DFT results

Within DFT (r2SCAN), ZnRe2N4 in Pnnm is found to have a calculated density of 10.77 g/cm3, a ΔE vs. competing phases of -68 meV atom⁻¹ and a cohesive energy of 5.27 eV atom⁻¹.
Na2TiAs2 in Ibam, No. 72 was studied in DFT (PBEsol), where its mean atomic volume equals 25 Å³/atom.
Within DFT (r2SCAN), RbBa7Sc4Nb4O24 in Cm, No. 8 is found to have an E_f of -3.3 eV atom⁻¹.
Within r2SCAN+rVV10, a (121) slab of Ba2AuO3 in Immm, No. 71 is found to have an E_vac − E_F of 2.7 eV.